DFT results

* uncharged aqueous species [MoF3(OH)(H2O)2], distorted octahedral, triplet: B3LYP-D4/C-PCM with no outer waters min. bond length (Mo-F) 1.929 Å, longest Mo–F bond distance 1.972 Å, Mo–O(hydroxo) bond length 1.886 Å, shortest Mo–Ow bond distance 2.189 Å, max. molybdenum–water bond length r(Mo–Ow) 2.274 Å
* F-43m SiGe host with phosphorus incorporated at 3.12% of the germanium lattice positions (7.3×10²⁰ cm⁻³), chemically ordered alloy, periodic neutral impurities, r2SCAN lattice of the undoped host, spin-orbit coupling neglected: HSE06 on r²SCAN geometries (remark: not checked against measurements) Fermi level relative to the conduction band minimum of the undoped host at the same electron concentration with a jellium background 0.244 eV